Q: What does HSE06 give for tin incorporated on the bismuth sublattice (site 1 of 2) in Bi2AuAs (R3m) (doped with 7.14% tin)?
A: The density of states N(E) averaged over approximately E_F ± 0.4 eV is 0.384 states/eV per atom.